Simulation summary

At the LDA level, Y2Pd5Si2 (space group P4/mmm) shows an E$_{form}$ of -1.0 eV atom⁻¹.

According to r2SCAN, a neutral Co-on-Pt antisite (next to 4 Co, 4 Fe, 2 Ni and 2 Pt) in Fe3Co2Pt2Ni5 (space group Pmm2) (48-atom cell, from the pure elements) has an E$_f$ of 0.5 eV.

At the r2SCAN level, Ag substituting for Au (next to 8 Au, 3 In and 1 Pd) in PdAu3In2 (space group C2/m) (1 in 18) shows an electronic density of states near the Fermi level (within about 0.4 eV) of 0.294 states/eV per atom.

At the SOGGA level, the (100) surface of WTiO4 (space group P21212) (9.3 Å film) (remark: doubtful: it includes the strain energy of another functional's geometry) shows a surface energy σ of 1.3 J m⁻².

At the r2SCAN level, the (010) surface of Ir2Ni (space group Immm) (12.9 Å film) shows an electronic density of states near the Fermi level (within about 0.2 eV) of 1.190 states/eV per atom.

At the r2SCAN level, the (0001) surface plane of Pb$_3$Ba (space group R$\bar{3}$m) (22.9 Å thick) shows a surface energy σ of 0.4 J m⁻².

At the HSE06 level, a tin atom occupying an indium lattice site (site 6 of 6) in In$_6$IrSe$_2$S (space group P1) (3.33% Sn-doped) shows an electronic density of states near the Fermi level (within about 0.4 eV) of 0.159 states/eV per atom.

According to PBEsol, Al$_3$Co$_3$VNb$_2$Li$_3$ (space group Cc) has an atomic volume of 13 Å³ per atom.

According to PBEsol, Cu$_4$Ce$_4$O$_4$TeS$_3$ (space group I4mm) has an E$_{form}$ of -1.9 eV atom⁻¹.

According to HSE06, the (11-20) surface of Sc2InSe (space group P63/mmc) (9.1 Å film) has a workfunction of 3.0 eV.

At the PBEsol level, Y2ScGaN4 (space group C2/m) (remark: without LO-TO splitting) shows a top zone-centre optical mode of 597 1/cm.

According to LDA (VWN), RhCoV$_6$ (space group Pm$\bar{3}$) has a computed E$_{gap}$ of 0.0 eV.

At the r²SCAN+rVV10 level, Rh$_4$Ir (space group R$\bar{3}$m) shows an electronic density of states near the Fermi level (within about 0.4 eV) of 1.224 states/eV per atom.

At the HSE06 level, neutral antisite platinum on the silicon sublattice (4-fold site) in Pt$_4$Sr$_2$Si$_3$ (space group C2) (supercell of 36 atoms) (remark: doubtful: the cells may differ in a second way, such as a distortion that only some of them made, so their differences needn't come from the stated change) shows an electronic density of states near the Fermi level (within about 0.4 eV) of 0.362 states/eV per atom.

At the HISS level, the (101) surface of BaCaPb (space group P4/nmm) (4.4 Å film) shows a computed E$_{gap}$ of 0.4 eV.

According to r2SCAN, Pd substituting for Cu in delafossite CuGaO2 (space group R-3m) (25% Pd) has a total spin moment m$_s$ of the cell of 1 Bohr magnetons and a maximum spin magnetic moment on a single atom of 0.374 Bohr magnetons.